LDA gives MgTi5 (space group P-6m2) a density of states N(E) averaged over approximately EF ± 0.2 eV of 1.066 states/eV per atom.
PBEsol predicts that a (110)-oriented slab of ScAuAg (ca. 7 Å thick, outermost silver exchanged for cadmium) has a density of states N(E) averaged over approximately EF ± 0.2 eV of 0.569 states/eV per atom.
r2SCAN+D3(BJ)-ATM predicts that dimolybdenum carbide (110) (space group Pnnm) (10.4 Å thin film) has a density of states N(E) averaged over approximately EF ± 0.2 eV of 0.594 states/eV per atom.
HSE06 gives Ti5MnIr6 (001) (space group P2/m) (13.2 Å thin film) (remark: not the ground state) a density of states N(E) averaged over approximately EF ± 0.2 eV of 0.382 states/eV per atom, a spin polarization ratio near the Fermi energy of -19.21 % and a largest local spin magnetic moment μ_spin of 4.067 Bohr magnetons.